{"formula": "La2TiCo16", "sg": "R3m, No. 160", "xc": "r2SCAN meta-GGA", "mean Bader charge (La) [e]": 1.39, "mean Bader charge (Ti) [e]": 1.37, "mean Bader charge (Co) [e]": -0.26}